Computed values

GaP, doped with 10^15.5 cm⁻³ Zn, grown at 600 °C with anion share 0.7 by VASP (PBEsol) (remark: in holes, at the solubility limit) → base-10 logarithm of the doping limit per cm³ 19.57